crystal	symmetry	method	magnetic moment per atom [μB per atom]
Y2Ag	P4/mmm	DFT-r2SCAN	0.00
orthorhombic RuNiCa	#74	DFT-r2SCAN	0.27
monoclinic HfU2Na2Se6	#12	r2SCAN+rVV10	0.55
C15 Ir2Ca	-	DFT-r2SCAN	0.15